Formula, Symmetry, Method, Result
orthorhombic F₄LaRb, "Pnma, orthorhombic", r2SCAN, average on-site force constant of Rb 52 N/m; average on-site force constant of La 225 N/m; average on-site force constant of F 73 N/m
D022 NbNi₃, -, r2SCAN, average on-site force constant of Nb 198 N/m; average on-site force constant of Ni 137 N/m
FeGe2, I4/mcm, r2SCAN, average on-site force constant of Fe 164 N/m; average on-site force constant of Ge 110 N/m
orthorhombic IrZr, "Cmcm, orthorhombic", r2SCAN, average on-site force constant of Zr 175 N/m; average on-site force constant of Ir 140 N/m
triclinic HKO₁₀P₃Sm, "P1̄, triclinic", r2SCAN, average on-site force constant of K 27 N/m; average on-site force constant of Sm 236 N/m; average on-site force constant of H 190 N/m; average on-site force constant of P 1036 N/m; average on-site force constant of O 380 N/m
rhombohedral C₅Hf₈N₃, "R3̄m, rhombohedral", r2SCAN, average on-site force constant of Hf 265 N/m; average on-site force constant of C 245 N/m; average on-site force constant of N 187 N/m
orthorhombic Pr₂Tl, "Pmmn, orthorhombic", r2SCAN, average on-site force constant of Pr 60 N/m; average on-site force constant of Tl 58 N/m
InAlS3, Cmc21, r2SCAN+rVV10, average on-site force constant of In 132 N/m; average on-site force constant of Al 199 N/m; average on-site force constant of S 140 N/m
Na2ZnSi2O6, Fdd2, r2SCAN, average on-site force constant of Na 57 N/m; average on-site force constant of Zn 204 N/m; average on-site force constant of Si 745 N/m; average on-site force constant of O 322 N/m
tetragonal O₄VY, "I4₁/amd, tetragonal", r2SCAN, average on-site force constant of Y 207 N/m; average on-site force constant of V 821 N/m; average on-site force constant of O 246 N/m
orthorhombic As₂Rb₂Si, "Ibam, orthorhombic", r2SCAN+rVV10, average on-site force constant of Rb 29 N/m; average on-site force constant of Si 195 N/m; average on-site force constant of As 119 N/m
3R-MoSSe, -, r2SCAN+rVV10, average on-site force constant of Mo 382 N/m; average on-site force constant of Se 196 N/m; average on-site force constant of S 200 N/m
Ho2MgSe4, Fd-3m, r2SCAN+rVV10, average on-site force constant of Ho 131 N/m; average on-site force constant of Mg 80 N/m; average on-site force constant of Se 103 N/m
orthorhombic CrS₃Sb, "Pnma, orthorhombic", r2SCAN+rVV10, average on-site force constant of Cr 188 N/m; average on-site force constant of Sb 122 N/m; average on-site force constant of S 131 N/m
rhombohedral HfMgO₃, "R3c, rhombohedral", r2SCAN, average on-site force constant of Mg 164 N/m; average on-site force constant of Hf 398 N/m; average on-site force constant of O 213 N/m
Ba2ZnS3, Pnma, r2SCAN+rVV10, average on-site force constant of Ba 81 N/m; average on-site force constant of Zn 91 N/m; average on-site force constant of S 90 N/m
YPdAs, Pnma, r2SCAN, average on-site force constant of Y 128 N/m; average on-site force constant of Pd 64 N/m; average on-site force constant of As 136 N/m
orthorhombic LaTe₃Y, "Cmcm, orthorhombic", r2SCAN+rVV10, average on-site force constant of La 85 N/m; average on-site force constant of Y 105 N/m; average on-site force constant of Te 81 N/m
orthorhombic CoMnO₄, "Pmc2₁, orthorhombic", r2SCAN+U+rVV10, average on-site force constant of Co 516 N/m; average on-site force constant of Mn 449 N/m; average on-site force constant of O 252 N/m
monoclinic NbO₈V₃, "Cm, monoclinic", r2SCAN+U, average on-site force constant of Nb 548 N/m; average on-site force constant of V 373 N/m; average on-site force constant of O 226 N/m
tetragonal ClNdO, "P4/nmm, tetragonal", r2SCAN, average on-site force constant of Nd 204 N/m; average on-site force constant of O 173 N/m; average on-site force constant of Cl 59 N/m
rhombohedral In₆O₁₂W, "R3̄, rhombohedral", r2SCAN, average on-site force constant of In 254 N/m; average on-site force constant of W 523 N/m; average on-site force constant of O 204 N/m
monoclinic Ag₂CaF₆Mg, "P2₁/c, monoclinic", r2SCAN, average on-site force constant of Ag 53 N/m; average on-site force constant of Ca 166 N/m; average on-site force constant of Mg 190 N/m; average on-site force constant of F 87 N/m
orthorhombic O₂Zr, "Pnma, orthorhombic", r2SCAN, average on-site force constant of Zr 360 N/m; average on-site force constant of O 217 N/m